Calculated properties

4H-SiC (P63mc) with Pb on 1.56% of the Si sites (7.6×10²⁰ cm⁻³), periodic array of neutral dopants, site beside 4 C (hexagonal), at the undoped r2SCAN lattice, site symmetry 3m, no spin-orbit coupling / LAK on r²SCAN geometries (remark: the same calculation in HSE06 missed its lab check; another form is close in energy, and other methods may prefer it) / computed doped-minus-undoped band gap difference using the host-like band edges: -0.029 eV
BAs (F-43m) with 6.25% of the B atoms replaced by C (2.3×10²¹ cm⁻³), periodic dopants in charge state q = 0, undoped lattice parameters from r2SCAN, w/o SOC / LAK on r²SCAN geometries (remark: the same calculation in HSE06 missed its lab check) / computed doped-minus-undoped band gap difference using the host-like band edges: -0.104 eV